DFT results

Task: estimate the LDA result for orthorhombic NiGe in Pnma (+1% biaxial strain in the (001) plane).
Answer: density of electronic states g(E) within roughly 0.2 eV on either side of the Fermi level 0.294 states/eV per atom

Task: estimate the PBEsol result for ordered W0.5Mo0.5N in Pmm2.
Answer: density of electronic states g(E) within roughly 0.2 eV on either side of the Fermi level 0.528 states/eV per atom and mean Fermi velocity ⟨v_F⟩ 5.399 10⁵ m/s

Q: What does vdW-DF-C09 give for ordered Zr0.5Ti0.5Si in P21/m (+1.6% (001) biaxial strain, out-of-plane dimension fixed)?
A: The density of electronic states g(E) within roughly 0.2 eV on either side of the Fermi level is 0.310 states/eV per atom.

Task: estimate the rVV10 result for L10 PdZn (uniaxial strain ∥ [001]: -1.6%).
Answer: density of electronic states g(E) within roughly 0.2 eV on either side of the Fermi level 0.235 states/eV per atom, mean Fermi velocity ⟨v_F⟩ 10.57 10⁵ m/s, strain energy E_s 0.708 meV atom⁻¹ and applied uniaxial stress (σ > 0 for tension) -0.995 GPa

Task: estimate the r2SCAN result for NiPd in R-3m.
Answer: density of electronic states g(E) within roughly 0.2 eV on either side of the Fermi level 0.511 states/eV per atom, mean Fermi velocity ⟨v_F⟩ 5.300 10⁵ m/s, spin polarization P close to the Fermi level -43.56 % and max. atomic spin moment m_s 1.041 Bohr magnetons

Task: estimate the PBE result for BrCNaSr2 in P4mm (uniaxial strain ∥ [100]: +1.5%).
Answer: density of electronic states g(E) within roughly 0.2 eV on either side of the Fermi level 0.299 states/eV per atom, strain energy E_s 0.363 meV atom⁻¹ and applied uniaxial stress (σ > 0 for tension) 0.332 GPa

Task: estimate the GFN1-xTB (tight binding) result for ordered Sn0.5Si1.5GeC in Pm (under biaxial strain of +0.8% in the (010) plane).
Answer: density of electronic states g(E) within roughly 0.2 eV on either side of the Fermi level 0.044 states/eV per atom, strain energy E_s 1.609 meV atom⁻¹ and average of the two in-plane principal stresses (tension taken as positive) 1.829 GPa

Task: estimate the RPBE result for SrRuSe3 in Pm-3m.
Answer: density of electronic states g(E) within roughly 0.2 eV on either side of the Fermi level 1.882 states/eV per atom

Q: What does r2SCAN give for FeCo2Pt in Pmm2?
A: The density of electronic states g(E) within roughly 0.2 eV on either side of the Fermi level is 0.736 states/eV per atom, the spin polarization P close to the Fermi level is -63.26 % and the max. atomic spin moment m_s is 2.982 Bohr magnetons.

Task: estimate the PBEsol result for Al3Zr4 in P6/mmm (under biaxial strain of -1.2% in the (0001) plane).
Answer: density of electronic states g(E) within roughly 0.2 eV on either side of the Fermi level 0.541 states/eV per atom, strain energy E_s 4.300 meV atom⁻¹ and average of the two in-plane principal stresses (tension taken as positive) -3.061 GPa

Q: What does MS2 give for C2Ge2PbSi3 in Amm2?
A: The density of electronic states g(E) within roughly 0.2 eV on either side of the Fermi level is 0.226 states/eV per atom.

Task: estimate the revTPSS result for NbO4V in Cmmm.
Answer: density of electronic states g(E) within roughly 0.2 eV on either side of the Fermi level 0.432 states/eV per atom, spin polarization P close to the Fermi level 79.64 % and max. atomic spin moment m_s 1.577 Bohr magnetons